[r²SCAN] Ti4PAsSb2 in P2/m: formation energy per atom = -0.8 eV/atom
[BEEF-vdW] Ti5In4 in I4/mmm, tetragonal (remark: doubtful: it includes the strain energy of another functional's geometry): formation energy per atom = 0.0 eV/atom
[r2SCAN+rVV10+SOC] La2Au6Zn in P-3m1, trigonal: formation energy per atom = -0.6 eV/atom
[r²SCAN] Na2InGaTe4 in Amm2, orthorhombic: formation energy per atom = -0.7 eV/atom
[PET-OMat-S+D3(BJ) (machine-learned potential)] GeGaBiSe in P3m1: formation energy per atom = -0.1 eV/atom
[PET-OMat-S (machine-learned potential)] RbPbCl3 in R-3, rhombohedral: formation energy per atom = -1.7 eV/atom
[PET-OMat-S (machine-learned potential)] Fe2Pd2Ni3 in C2/m, monoclinic: formation energy per atom = 0.0 eV/atom
[PET-MAD-S 1.6 (machine-learned potential)] Nb3Ru4In in R-3m, rhombohedral: formation energy per atom = -0.3 eV/atom
[MS-PBEl] Pb3Si2O7 in R-3c, rhombohedral (remark: doubtful: it includes the strain energy of another functional's geometry): formation energy per atom = -1.9 eV/atom
[PET-MAD-S 1.6 (machine-learned potential)] Mg2CdZnS4 in Cm, monoclinic: formation energy per atom = -1.3 eV/atom
[r²SCAN] RbPrS2 in R-3m: formation energy per atom = -2.2 eV/atom
[SevenNet-l3i5 (machine-learned potential)] SbTeO in I4/mmm: formation energy per atom = -0.6 eV/atom
[LDA] HfTiZr2O2 in P1 (remark: doubtful: it includes the strain energy of another functional's geometry): formation energy per atom = -2.0 eV/atom
[r2SCAN+rVV10] Pb4AtI7 in Cm, monoclinic: formation energy per atom = -1.0 eV/atom
[r²SCAN] CaSc2In4 in I4/mmm, tetragonal: formation energy per atom = -0.5 eV/atom
[LDA] WAlSe4 in C2/m: formation energy per atom = -0.5 eV/atom
[r2SCAN+D3(BJ)] Al2Se5 in C2/m: formation energy per atom = -0.7 eV/atom
[r²SCAN] RuIrNi2Al4 in Pmm2, orthorhombic: formation energy per atom = -0.8 eV/atom
[r²SCAN] Zr5C4O in R-3m: formation energy per atom = -1.4 eV/atom
[r2SCAN+D3(BJ)] AsS in Fm-3m: formation energy per atom = 0.2 eV/atom; vs lab value: AsS (α, realgar, P21/c): formation enthalpy = -31.8 kJ/mol (298.15 K)
[rev-vdW-DF2] Mn2Fe5Co in P4mm (remark: doubtful: it includes the strain energy of another functional's geometry): formation energy per atom = 0.0 eV/atom
[SCAN+rVV10] VSnS2Se2 in C2/m, monoclinic (remark: doubtful: it includes the strain energy of another functional's geometry): formation energy per atom = -0.6 eV/atom
[OFR2] Zr2Sn in Pnma, orthorhombic: formation energy per atom = -0.5 eV/atom
[RPA@r2SCAN] Cr6PdGa in Pm-3: formation energy per atom = 0.0 eV/atom
[PET-OMAD-S (machine-learned potential)] ZrSc2Pt3Zn3 in Amm2, orthorhombic: formation energy per atom = -0.9 eV/atom
[r²SCAN] TaCu3 in Fm-3m: formation energy per atom = 0.1 eV/atom
[MACE-MPA-0 (machine-learned potential)] Fe2Al3 in I4/mmm, tetragonal: formation energy per atom = -0.3 eV/atom
[MACE-MPA-0 (machine-learned potential)] BaPbZr2O6 in Amm2: formation energy per atom = -3.0 eV/atom
[PET-MAD-S 1.6 (machine-learned potential)] AgGa3As2Te2 in P-4m2, tetragonal: formation energy per atom = -0.4 eV/atom
[HSE06] MgMn2Sn2O5 in Cm, monoclinic (remark: not the ground state; doubtful: it includes the strain energy of another functional's geometry): formation energy per atom = -1.6 eV/atom
[WC] NbWIrCu in Pmm2, orthorhombic (remark: doubtful: it includes the strain energy of another functional's geometry): formation energy per atom = -0.1 eV/atom
[MACE-MPA-0 (machine-learned potential)] K5PtAuO2 in P4/mmm: formation energy per atom = -0.8 eV/atom